DFT results

bare amorphous InGaZnO4, reaction GaMe3 → GaMe2* + Me* (dissociative adsorption), 1.16 nm² cell | r2SCAN+rVV10 (remark: one patch of a glass that a learned potential made) | post-reaction bond distance R(Ga-O) of the newly formed bond: 2.06 Å | post-reaction bond distance R(C-Zn) of the newly formed bond: 1.98 Å
β-Ga₂O₃(010), hydroxylated, terminal OH 5.8 nm⁻², bridging OH 5.8 nm⁻², reaction OH* + MeSO3H → O3SMe* + H2O (surface group's replacement), slab model with a 1.37 nm² lateral cell | r2SCAN+rVV10 | Ga-O internuclear distance across the new bond in the optimized product structure: 1.93 Å